At the r²SCAN molecular dynamics level, one impact of a neutral 25 eV Ar atom on self-supported h-BN sheet one atomic layer thick (incident along the normal, aimed at a point 0.1 Å from the highest B atom, on a line that passes 0.10 Å from B at the top and 1.38 Å from N at the top, slab at 0 K, depths below the host's highest atom, negative above it) (remark: one trajectory, not a mean) shows a depth of the projectile (at 72.9 fs) of -1.30 Å and a depth of the projectile (at 107.4 fs) of -1.94 Å.
According to r²SCAN molecular dynamics, one impact of a neutral 50 eV Ar atom on Ge(100)-(2×1), with one Cl on each dimer atom (incident along the normal, aimed at a point 0.1 Å from the middle of the widest gap between the top atoms, on a line that passes 0.09 Å from Ge 2.6 Å below the top and 1.91 Å from Ge 4.0 Å below the top, slab at 0 K, at the moment of the greatest force on the projectile) (remark: the slab is thin for this impact; one trajectory, not a mean) has a depth of the projectile (below the host's highest atom, negative above it) of 1.37 Å.
According to r²SCAN molecular dynamics, one impact of a neutral 25 eV Ar atom on clean Si(100) (p(2×2), buckled dimers) (incident at 55° from the normal, on a line that passes 0.80 Å from Si at the top and 1.31 Å from Si 1.4 Å below the top, slab at 0 K, depths below the host's highest atom, negative above it) (remark: one trajectory, not a mean) has a depth of the projectile (at 43.6 fs) of -1.01 Å, a depth of the projectile (at 72.8 fs) of -1.25 Å, a depth of the projectile (at 102.1 fs) of -1.89 Å, a depth of the projectile (at 131 fs) of -2.68 Å and a depth of the projectile (at 160.1 fs) of -3.59 Å.
According to r²SCAN molecular dynamics, one impact of a neutral 25 eV Ar atom on β-Si3N4(0001) with 6.0 NH2 and 6.0 NH per nm², after adding 5.3 HCl per nm² (incident along the normal, aimed at a point 0.1 Å from the highest Si atom, on a line that passes 1.22 Å from H 4.1 Å above the top and 0.33 Å from H 3.1 Å above the top, slab at 0 K, depths below the host's highest atom, negative above it) (remark: one trajectory, not a mean) has a depth of the projectile (at 35.6 fs) of -3.60 Å, a depth of the projectile (at 45.7 fs) of -3.03 Å, a depth of the projectile (at 82.1 fs) of -1.31 Å, a depth of the projectile (at 158.3 fs) of -0.82 Å, a depth of the projectile (at 228.5 fs) of -3.17 Å and a depth of the projectile (at 271.9 fs) of -4.86 Å.
At the r²SCAN molecular dynamics level, one impact of a neutral 25 eV Xe atom on pristine Cu(111) (incident along the normal, aimed at a point 0.1 Å from the highest Cu atom, on a line that passes 0.10 Å from Cu at the top and 1.36 Å from Cu 2.1 Å below the top, slab at 0 K, depths below the host's highest atom, negative above it) (remark: one trajectory, not a mean) shows a depth of the projectile (at 64.8 fs) of -1.16 Å, a depth of the projectile (at 105 fs) of -0.75 Å, a depth of the projectile (at 236.6 fs) of -1.21 Å, a depth of the projectile (at 356.1 fs) of -3.07 Å, a depth of the projectile (at 430.3 fs) of -4.37 Å and a depth of the projectile (at 538 fs) of -6.21 Å.
According to r²SCAN molecular dynamics, one impact of a neutral 25 eV Ar atom on fluorinated monoclinic HfO2(-111), with 18.3 F per nm² (incident at 55° from the normal, on a line that passes 1.61 Å from F 1.2 Å above the top and 1.79 Å from F 0.3 Å above the top, slab at 0 K, depths below the host's highest atom, negative above it) (remark: one trajectory, not a mean) has a depth of the projectile (at 1.2 fs) of -3.98 Å, a depth of the projectile (at 7.1 fs) of -3.60 Å, a depth of the projectile (at 13 fs) of -3.23 Å, a depth of the projectile (at 18.9 fs) of -2.87 Å, a depth of the projectile (at 24.9 fs) of -2.50 Å and a depth of the projectile (at 30.8 fs) of -2.15 Å.
According to r²SCAN molecular dynamics, one impact of a neutral 15 eV Ar atom on TiN(100) surface without adsorbates (incident along the normal, aimed at a point 0.1 Å from the highest Ti atom, on a line that passes 0.10 Å from Ti 0.2 Å below the top and 0.10 Å from N 2.2 Å below the top, slab at 0 K, depths below the host's highest atom, negative above it) (remark: one trajectory, not a mean) has a depth of the projectile (at 59.7 fs) of -1.72 Å, a depth of the projectile (at 79.3 fs) of -2.37 Å, a depth of the projectile (at 99 fs) of -3.06 Å, a depth of the projectile (at 115.8 fs) of -3.67 Å, a depth of the projectile (at 132.6 fs) of -4.27 Å and a depth of the projectile (at 152.3 fs) of -4.96 Å.
According to r²SCAN molecular dynamics, one impact of a neutral 25 eV H atom on adsorbate-free amorphous InGaZnO4 (incident along the normal, aimed at a point 0.1 Å from the highest In atom, on a line that passes 1.69 Å from O at the top and 0.10 Å from In 1.2 Å below the top, slab at 0 K, depths below the host's highest atom, negative above it) (remark: the pseudopotentials make the closest collision's repulsion too high; one trajectory, not a mean; a learned potential made the glass) has a depth of the projectile (at 5.4 fs) of -0.03 Å, a depth of the projectile (at 6.4 fs) of -0.63 Å, a depth of the projectile (at 7.3 fs) of -1.23 Å and a depth of the projectile (at 8.2 fs) of -1.83 Å.
According to r²SCAN molecular dynamics, one impact of a neutral 50 eV Ar atom on pristine W(110) (incident at 55° from the normal, on a line that passes 1.26 Å from W at the top and 1.01 Å from W at the top, slab at 0 K, depths below the host's highest atom, negative above it) (remark: one trajectory, not a mean) has a depth of the projectile (at 26.1 fs) of -1.87 Å, a depth of the projectile (at 30.4 fs) of -1.53 Å, a depth of the projectile (at 40.1 fs) of -1.17 Å, a depth of the projectile (at 46.3 fs) of -1.30 Å, a depth of the projectile (at 50.8 fs) of -1.63 Å and a depth of the projectile (at 65.3 fs) of -3.21 Å.